Computed values

With r2SCAN+rVV10, we obtain for Hf at the Sc position (Hf_Sc) (site 1 of 2) in ScAlN2 (P-3m1) (1 in 12) a calculated largest spacing between adjacent energy levels near the Fermi level of 0.531 eV and a calculated occupied-unoccupied gap of 0.000 eV. In experiments on MoTe2 (P63/mmc), the ionisation energy is 4.9 eV ((0001) face, photoemission). Calculations on a two-dimensional structure of 2H-MoTe2 (P63/mmc) (2 layers) with r2SCAN+rVV10 yield a VBM depth below vacuum of 5.05 eV.